Computed values

Formula; Symmetry; System; Method; D(E) averaged from about 0.4 eV below to about 0.4 eV above E_F [states/eV per atom]
hexagonal Mg₆In₂Ga; P6̄2m, hexagonal; neutral vacancy on the magnesium sublattice (V_Mg) (13-fold site), supercell size: 27 atoms; PBEsol; 0.345